Crystal & System & Theory & Result \\
\hline
gaseous Ir(Me-amd)⁻ & doublet, rearranged, anion of: (N,N'-dimethylacetamidinato)iridium & ωB97X-D3(BJ) & minimum internuclear distance r_min(Ir–N) 1.970 angstrom \\
gaseous Ir(Me-amd)(CO) & name: carbonyl(N,N'-dimethylacetamidinato)iridium & ωB97X-D3(BJ) & shortest Ir–N bond length (central atom to ligand) 1.970 angstrom; longest Ir(center)–N(ligand) distance 2.112 angstrom; distance from central Ir to ligand C 1.827 angstrom; smallest angle between Ir–C and Ir–N bonds at the same Ir atom 100 degrees; max. bond angle C-Ir-N 164 degrees; ∠N–Ir–N 64 degrees \\
gaseous Ir(NMe2)3⁻ & doublet, anion of: tris(dimethylamido)iridium & ωB97X-D3(BJ) & shortest Ir–N bond length (central atom to ligand) 1.946 angstrom; longest Ir(center)–N(ligand) distance 1.961 angstrom; smallest N–Ir–N bond angle 95 degrees; θ_max(N–Ir–N) 133 degrees \\
gaseous Ir(Me-amd)(C2H4)2⁺ & doublet, cation of: (N,N'-dimethylacetamidinato)bis(ethylene)iridium & ωB97X-D3(BJ) & shortest Ir–N bond length (central atom to ligand) 2.024 angstrom; longest Ir(center)–N(ligand) distance 2.031 angstrom; shortest Ir–C bond length (central atom to ligand) 2.160 angstrom; longest Ir(center)–C(ligand) distance 2.165 angstrom; C2H4-Ir-C2H4 angle 95 degrees; smallest C2H4-Ir-N angle 101 degrees \\
gaseous Ir(iPr-amd)(CO)2⁺ & doublet, cation of: dicarbonyl(N,N'-diisopropylacetamidinato)iridium & ωB97X-D3(BJ) & shortest Ir–N bond length (central atom to ligand) 2.033 angstrom; longest Ir(center)–N(ligand) distance 2.046 angstrom; distance from central Ir to ligand C 1.897 angstrom; ∠C–Ir–C 88 degrees; smallest angle between Ir–C and Ir–N bonds at the same Ir atom 104 degrees; max. bond angle C-Ir-N 168 degrees \\
gaseous Ir(iPr-amd)3 & iPr-amd: N,N'-diisopropylacetamidinato & PBE0-D3(BJ) & shortest Ir-N bond length (center to ligand) 2.080 angstrom; longest Ir–N coordination distance at the Ir center 2.085 angstrom; intrinsic atomic orbital charge on the central Ir 0.97 e; net Bader charge on the Ir center 1.27 e \\